- bare Si0.5Ge0.5(100), with buckled dimers (p(2×2)), recoil ejection of Si from the surface, kick along the outward normal to the Si atom, which has 3 Si-Ge bonds to the surface and lies 0.88 Å below the highest atom, 1.22 nm² cell at 0 K: r²SCAN molecular dynamics (remark: not checked against measurements) outward kinetic energy left to the Si once it has escaped (estimated after a recoil of 6.391 eV) 0.07 eV, outward kinetic energy left to the Si once it has escaped (estimated after a recoil of 8.62 eV) 2.51 eV